parallel bilayer of InSe with its upper layer shifted 1/6 of the cell's long diagonal from AbbA AbbA stacking, under a vertical pressure of 8 GPa, sites lettered from the bottom, anions in capitals, AbbA BccB is at 1/3 by r2SCAN+rVV10 (remark: not checked against measurements) -> energy (enthalpy) relative to AbbA BccB stacking 260.76 meV per unit cell, interlayer spacing between the facing atomic planes 2.621 Å, electrostatic potential step (vacuum above minus below) 25.2 mV